Calculated properties

formula; space group; method; remark; result
SnSi3; P-3; r2SCAN; -; ΔEf 0.10 eV atom⁻¹
In2SiO5; Pnma; r2SCAN; -; "ρ 5.39 g/cm3; E_hull (compound itself excluded from the hull) 50 meV/atom; cohesive energy 5.21 eV atom⁻¹"
ZnAlN; P3m1; r2SCAN; -; "ρ 4.79 g/cm3; E_hull (compound itself excluded from the hull) 62 meV/atom; cohesive energy 4.31 eV atom⁻¹; density of states at the Fermi level 0.11 per eV per atom"
Ti2TaVN6; P4mm; r2SCAN; -; ΔEf -1.24 eV atom⁻¹
Cu2TeS; P-4m2; r2SCAN+rVV10; -; net magnetization 0.00 Bohr magnetons per atom
CoFeSe3; Pca21; r2SCAN+rVV10; -; "ρ 6.17 g/cm3; E_hull (compound itself excluded from the hull) 41 meV/atom; cohesive energy 3.94 eV atom⁻¹; density of states at the Fermi level 0.11 per eV per atom"
AgFe2CrOF8; Pnma; r2SCAN+U; -; net magnetization 0.00 Bohr magnetons per atom
GdB2C; Pbam; r2SCAN; the magnetic order is undecided; "largest site-resolved magnetic moment 6.97 μB; μ_0M_s 0.00 T; magnitude of the spin polarization at the Fermi level 0.00 %; magnetic energy difference ΔE = E_other − EFM (lowest-energy other order) -4 meV per magnetic atom"
NiO(OH); Cm; r2SCAN+U; -; "largest site-resolved magnetic moment 1.01 μB; μ_0M_s 0.35 T; magnetic energy difference ΔE = E_other − EFM (lowest-energy other order) 9.5 meV per magnetic atom"
MgCoC; Cmmm; r2SCAN; -; theoretical electronic band gap 0.00 eV
Mg3AgSb3; P21/m; r2SCAN+rVV10; -; ΔEf -0.20 eV atom⁻¹
Ca3TiO5; P21/m; r2SCAN; -; "ρ 3.22 g/cm3; E_hull (compound itself excluded from the hull) 19 meV/atom; cohesive energy 6.12 eV atom⁻¹"
Bi3NiO6; P1; r2SCAN+U+rVV10; -; ΔEf -1.26 eV atom⁻¹
NiPdSi; Pnma; r2SCAN; -; "ρ 8.59 g/cm3; E_hull (compound itself excluded from the hull) 22 meV/atom; cohesive energy 5.10 eV atom⁻¹; density of states at the Fermi level 0.20 per eV per atom"
Co2Pd5Pt2Sn; Cmmm; r2SCAN; -; "ρ 12.93 g/cm3; E_hull (compound itself excluded from the hull) 53 meV/atom; cohesive energy 4.67 eV atom⁻¹; density of states at the Fermi level 0.53 per eV per atom"
NaMoSi2O6; C2/c; r2SCAN; -; volume per atom 11.1 A^3/atom